{"formula": "TiNbSi₄", "sg": "#22", "case": "zirconium atom occupying a niobium lattice site, 1 in 6", "xc": "vdW-DF-C09", "density of states within about 0.4 eV of the Fermi level [states/eV per atom]": 0.268}
{"formula": "ordered W₀.₂₅Mo₀.₇₅N", "sg": "#164", "case": "neutral molybdenum-on-tungsten antisite, 32-atom cell", "xc": "DFT-LDA", "mean outward shift of the defect site's first shell of neighbours [Å]": 0.006, "largest shift of a host atom [Å]": 0.009}
{"formula": "zinc-blende SnC", "sg": "#216", "case": "(110) face, 3.6 Å film, hydrogen-capped", "xc": "PBE+D3", "remark": "doubtful: it includes the strain energy of another functional's geometry", "surface energy relative to the bulk and H2 molecules [J/m²]": -0.151}
{"formula": "chalcopyrite CdSiAs2", "sg": "I-42d", "case": "(110) surface, 6.3 Å film", "xc": "DFT-LDA", "calculated band gap [eV]": 0.37, "expt.": "bulk CdSiAs2 (chalcopyrite, I-42d): band gap 1.6 eV (298 K)"}